r²SCAN run on Si solute atom at the Σ9 (114) symmetric tilt grain boundary about the [1-10] axis in body-centred cubic Mo, solute at the Mo site with the most free volume, 1 atom per 0.84 nm² (remark: this method missed its lab check) finished: segregation energy from a substitutional site in bulk Mo (negative if bound) = 0.36 eV
RPBE run on ruthenium at the coincidence-lattice interface of molybdenum (110) with the aluminum-terminated (0001) face of α-phase Al2O3, Γ = 1/0.77 atoms/nm², 11:4 interface supercell, twisted by 7.1°, Al2O3 lattice strained 2.4% and -3.9% (remark: not checked against measurements; an idealized interface, with no sites tried inside the Al2O3; the cell's two interfaces act on each other across the thin layer) finished: segregation energy from a substitutional site in bulk Mo (negative if bound) (most stable site) = -0.82 eV
r²SCAN run on Nb segregant at the coincidence interface between Mo(110) and β-Si3N4(0001), substitution at the most open Mo site, coverage one solute per 1.05 nm², 15 and 2 surface cells matched, relative rotation 19.5°, Si3N4 strained 3.6% and 1.5% (remark: not checked against measurements; an idealized interface, with no sites tried inside the Si3N4) finished: segregation energy from a substitutional site in bulk Mo (negative if bound) = -0.46 eV
RPBE run on Ag segregant at the Ti-terminated Mo(110)/TiN(111) coincidence interface, Γ = 1/0.98 atoms/nm², 14:13 interface supercell, twisted by 0.8°, TiN lattice strained 0.2% and -2.7% (remark: not checked against measurements; an idealized interface, with no sites tried inside the TiN) finished: segregation energy from a substitutional site in bulk Mo (negative if bound) (most stable site) = -0.66 eV